Calculated properties

Formula; Space group; Method; Result
Cl2 F1 O1 P1; No. 14; r2SCAN+rVV10; "electron effective mass m_n* (density of states) 0.95 mₑ; N_c at 300 K 2.3e+19 cm⁻³; energy of the next conduction band above the lowest one 0.41 eV; hole effective mass m_p* 13 mₑ; hole DOS effective mass 14 mₑ; effective density of states at the valence band edge at 300 K 1.3e+21 cm⁻³"
chromium cobalt arsenide CrCoAs2; No. 31; DFT-r2SCAN; "shear modulus μ 62.5 GPa; Young's modulus 154 GPa; Poisson ratio (ν) 0.23; crystal density 7.16 g/cm^3; modulus of hydrostatic compression 93.6 GPa; universal anisotropy index A^U 0.81"